the reaction Al(Me-amd)I* → Al(Me-amd)* + I* on Al-terminated Ni2Al3(10-11) (Me-amd: N,N'-dimethylacetamidinate) was studied in RPBE//rev-vdW-DF2, where its Ea from the adsorbed reactant equals 0.50 eV.
Within PBEsol on rescaled r²SCAN geometries, the B-O pair (interstitial B and interstitial O) in Ru [P63/mmc] (96-site supercell, 4.85 Å apart, sharing no host neighbours, B beside 6 Ru, O beside 4 Ru) (remark: not checked against measurements; may not be converged with the cell's size) is found to have a binding energy of the complex (positive if association is favoured) of 0.045 eV.
An O atom (bonded to 3 Ga; 2.54 Å from the defect) at an O vacancy (charge 0; the missing O was bonded to 4 Ga; nearest metals Ga at 2.0 Å, Ga at 2.1 Å, Ga at 2.3 Å, Ga at 2.3 Å and Ga at 3.1 Å) in amorphous Ga₂O₃ (a-Ga₂O₃) was studied in HSE06 on r²SCAN geometries (remark: such values missed their lab check; a learned potential made the glass), where its ¹⁷O quadrupole coupling C_Q (eQV_zz/h) equals 4.18 MHz.
the intermediate in the aqueous oxidation of the Si-Si bond of Si(OH)3-SiH2SiH3 (a cluster model of silicon) by HO2⁻ (3 further explicit waters, etchant at 1 mol/L, multistep oxidation; at this point: adduct) was studied in B3LYP-D4/C-PCM, where its internuclear distance of the scissile Si–Si bond to the leaving group equals 2.380 Å.
the cyclopentadienyl complex [AlCp(CH₃CH(CH₂)CH₃)2] on the (Al,Ru)-terminated RuAl(110) facet was studied in RPBE//rev-vdW-DF2 (remark: the same calculation in rev-vdW-DF2 missed its lab check; an adsorbate's ring lies on the surface, and has nearly left its metal), where its energy of formation from gaseous Al(CH₃CH(CH₂)CH₃)2Cp equals -0.63 eV and its E_form (ref. Al(s), CH₄(g), H₂(g)) equals 12.22 eV.
Within HSE06 hybrid DFT, Sc on Hf's site in HfSiO4 [I41/amd] (net spin 2 μB at charge +1 and 1 μB at charge 0) (remark: the same atoms are lower as another defect; from an extrapolated curve; such values missed their lab check) is found to have a reorganisation energy λ for q = +1, starting at the q = 0 equilibrium geometry of 0.91 eV and a SHR in charge state +1, from the geometry of charge state 0 of 23.
the dissociation of adsorbed HCl into adsorbed Cl and H on the Si-terminated (112) surface of tetragonal WSi₂ at an initial fluorine coverage of 12.1 atoms/nm² (surface cell area 1.24 nm²) was studied in rev-vdW-DF2 (remark: not checked against measurements; the surface itself rearranges; the layer rearranges into a higher form than its reference, and a lower one may exist; the layer has a lower arrangement that the search missed; the search may have missed a lower arrangement of the layer; may include a further rebuilding of the surface), where its ΔE of reaction with adsorbates at infinite separation equals -0.93 eV.
The (Ti_Si + P_C) complex in 4H-SiC (4H polytype, charge 0, Cs but nearly C3v symmetry, atom: the defect's P, with 3 Si and 1 Ti as neighbours) was studied in HSE06 at r²SCAN's lattice, where its ωE (stiffest axis, all other atoms clamped) equals 460 cm⁻¹.
CF4 adsorbed on bare InP(110) (coverage 0.68 per nm², intact) was studied in ωB97M-V//r²SCAN+rVV10 (remark: the same calculation in r2SCAN+rVV10 missed its lab check), where its adsorption energy (negative if bound) equals -0.26 eV.
Within rev-vdW-DF2, an ordered monolayer of the amine C18H39N (R-NH2 → RNH2*, R = octadecyl) on ZrO₂(001) (monoclinic, clean surface) (packing density 2.48 molecules/nm², 2 per supercell) (remark: includes a rearrangement of the surface) is found to have a number of gauche defects in the tails of 0 per cell, a mean count of surface attachment bonds of 1 per molecule and a mean molecule–substrate nitrogen–zirconium bond distance of 2.37 Å.
An O atom (bonded to 1 In, 1 Ga and 2 Zn; to 1 In, 1 Ga and 1 Zn without the defect; 3.18 Å from the defect) at interstitial H (charge +1; as a hydroxyl; nearest metals Ga at 2.4 Å, In at 2.6 Å, In at 2.7 Å, Zn at 2.8 Å and In at 3.0 Å) in amorphous In-Ga-Zn-O (In:Ga:Zn = 3:1:1) was studied in r2SCAN meta-GGA (remark: such values missed their lab check; a learned potential made the glass), where its ¹⁷O quadrupole coupling C_Q (eQV_zz/h) equals -3.92 MHz and its electric field gradient asymmetry parameter equals 0.59.
the aqueous cleavage of the Si-Si bond of SiH(OSiH3)2-SiH3 (a cluster model of silicon's native oxide) by water (helped by H3PO4) (3 extra explicit H2O, [etchant] = 1 M, associative pathway) was studied in ωB97M-V/SMD//B3LYP-D4 (remark: this method missed its lab check; the change with temperature is unreliable), where its effective activation Gibbs energy at 80 °C (maximum rise above the lowest preceding minimum, reactants included) equals 118.4 kJ/mol, its log10 of the Eyring rate constant per bond (s⁻¹) at 80 °C and 1 M etchant equals -4.6, its effective activation Gibbs energy at 160 °C (maximum rise above the lowest preceding minimum, reactants included) equals 135.2 kJ/mol and its log10 of the Eyring rate constant per bond (s⁻¹) at 160 °C and 1 M etchant equals -3.4.
the reactant complex of the gas-phase ligand exchange NbH3F2 + BH3 → NbH4F + BH2F (singlet) was studied in r²SCAN-D4//ωB97X-D3(BJ) (remark: not checked against measurements), where its relative enthalpy ΔH at 298 K (isolated reactants taken as zero) equals -178.1 kJ/mol.
Within transition-state theory with Eckart tunneling on ωB97M-V//ωB97X-D3(BJ), the gas-phase formation of Mo(OOH)I₃ and HI from MoI₄ and H₂O₂ by protonolysis (remark: this method missed its lab check on rates) is found to have a decadic logarithm of the reaction rate constant in cm³ per molecule per second at 100 °C in the high-pressure limit of -17.8, a decadic logarithm of the reaction rate constant in cm³ per molecule per second at 200 °C in the high-pressure limit of -17.0, a decadic logarithm of the reaction rate constant in cm³ per molecule per second at 300 °C in the high-pressure limit of -16.4 and a decadic logarithm of the reaction rate constant in cm³ per molecule per second at 400 °C in the high-pressure limit of -16.0.
an O vacancy plus 2 H close to the interface between Al₂O₃ and 4H-polytype SiC(0001) (0.8 Å into a-Al₂O₃ from interface 1, Al₂O₃/4H-SiC(0001) (Si face)) was studied in HSE06 hybrid DFT (remark: one site in one model; one charge is only metastable; the passivant doesn't stay bonded at the defect; this method missed its lab check), where its (+4/+2) charge transition level above the VBM of 4H-SiC equals -0.04 eV and its (+3/+2) charge transition level above the VBM of 4H-SiC equals -0.87 eV.
an N dangling bond (backed by two Si) with added F near the interface of Si₃N₄ on the polar faces of Al₀.₂₅Ga₀.₇₅N (interface 2, Al₀.₂₅Ga₀.₇₅N (0001̄) (N face)/amorphous Si₃N₄, d = 4.6 Å into the Si₃N₄) was studied in HSE06 hybrid DFT (remark: one site in one model; shallow levels aren't counted; a lower structure may be missing; the passivant doesn't stay bonded at the defect; the defect moves or rebonds away from this site; a nearby site is lower; a lower state of another sort isn't counted; the carrier is trapped on other atoms nearby), where its equilibrium charge state with EF = E_VBM of Al₀.₂₅Ga₀.₇₅N equals 1 e and its charge state with the lowest formation energy for EF at the CBM of Al₀.₂₅Ga₀.₇₅N equals -2 e.
(Hf, C)-codoped zb-Al₀.₆₇Sc₀.₃₃N (Hf on 8.33% of cation sites, C on 8.33% of anion sites) (zero stress, one Al₂₈Sc₁₆Hf₄C₄N₄₄ special quasirandom structure (SQS)) was studied in r2SCAN meta-GGA (remark: not checked against measurements), where its cell length a equals 4.599 Å.
A surface O atom (bonded to H and Si, and to Ga of the adsorbate; donating an H bond to O; 0.1 Å below the adsorbate-free surface's top heavy atom) beside intact adsorbed GaCl3 on OH/H-terminated Si(100)-(2×1) (one of each per dimer, all OH on the same side of the dimer row) (0.85 nm⁻² coverage) was studied in r²SCAN+rVV10 (remark: the surface is metastable, as it has a lower form), where its O–H bond length equals 0.99 Å, its O–Si bond length equals 1.74 Å, its O–Ga bond length to the adsorbate equals 1.95 Å and its hydrogen-bond distance from the donated H to the O acceptor equals 1.84 Å.
Within r2SCAN meta-GGA, the (N_O + Mg_Al) complex in sapphire (Al₂O₃) (ground-state structure at each charge state q) (remark: the supercell may bias an open shell's anisotropy; not checked against measurements) is found to have a lowest eigenvalue of the elastic dipole tensor in charge state 0 (positive for lattice expansion) of 8.3 eV, an intermediate principal elastic dipole component, charge 0 (sign convention: positive = expansive) of 9.2 eV and a highest principal component of the elastic dipole tensor, P_max (charge state 0, positive for expansion of the host) of 16.0 eV.
the gas-phase oxidative addition Cu(hfac) + HCl → CuH(hfac)Cl (hfac: hexafluoroacetylacetonate) was studied in ωB97X-D3(BJ) (remark: a species has a lower, rearranged form; a species is a high-lying triplet, not what would really form), where its ΔrS(298 K, 1 bar) equals -117.3 J/(mol K) and its zero-point energy difference (products minus reactants) equals -7.0 kJ/mol.
A Xe atom (bonded to Pt of the surface) of reacted XeF2 (split into Xe (on Pt) and 2 × F (on Pt)) on pristine Pt(111) (0.94 nm⁻² coverage) was studied in PBEsol ΔSCF on r²SCAN+rVV10 geometries (remark: not checked against measurements; other products may be lower), where its Xe 3d5/2 BE shift from Xe with 2 bonded F neighbors in XeF₂ vapor (WF of the adsorbate-free surface added) equals -4.96 eV.
Within HSE06 hybrid DFT, a C atom (bonded to 3 Si at 1.87 to 1.89 Å and 1 Sb at 2.09 Å; bonded to the added Sb; 1.4 Å into the 4H-SiC from the interface at the Si face (0001) of 4H-SiC) at a Si dangling bond (backed by three C) with Sb in place of the Si (charge +1; spin moment 1 μB; 0.5 Å into the 4H-SiC from the interface at the Si face (0001) of 4H-SiC) in a stack of SiO2 on the polar faces of 4H-SiC (remark: one small model of the interface) is found to have a ground-state C partial charge from intrinsic atomic orbitals of -1.05 e.
the product complex of the gas-phase reaction MoH2Cp2 + Si(NH2)4 → MoH2(NH2)Cp + Si(NH2)3(cyclo[CHCHCHCHCH]) (singlet; second reactant: a molecular model of an amino group; surface modeled: silicon nitride) was studied in ωB97X-D3(BJ), where its S − ΣS(free reactants) at 298 K, 1 bar equals -153.7 J/(mol K), its molybdenum–nitrogen interatomic distance for the additional bond joining the reactants equals 2.33 Å, its bond order (Mayer) of the additional Mo···N bonding interaction between the reactants equals 0.33 and its Hirshfeld fragment charge (first reactant) equals -0.08 e.
A Co_Ge center in diamond-cubic Ge (at the measured lattice, charge 0, spin 1/2, about C3v symmetry, nucleus: Ge with 4 Ge at 2.45 to 2.47 Å, 3.97 Å from the atom with the most spin, mean of 6 alike) was studied in HSE06 hybrid DFT (remark: may be spin-contaminated; the isotropic part lacks core polarization), where its ⁷³Ge hyperfine principal value A1 (ordered by increasing magnitude) equals -2.41 MHz, its intermediate-magnitude principal value of the ⁷³Ge hyperfine tensor equals -6.63 MHz and its largest-magnitude principal value of the ⁷³Ge hyperfine tensor equals -7.35 MHz.